## VZnBr4 [C2/m]
HSE06+D3(BJ) results
remark: not the ground state
formation energy per atom: -1.40 eV/atom